First-principles data

r²SCAN+rVV10 predicts that CsGdTeSe (P63mc) has a valence-band separation Ev1 − Ev2 within the VBM spin channel of 0.00 eV.

r2SCAN predicts that Ga3Pd2RhMg3 (P-62m, hexagonal) has a 4p-projected electron count per Ga site in the occupied bands of 2.5 and an occupied Ga 4p band centre relative to EF of -3.20 eV.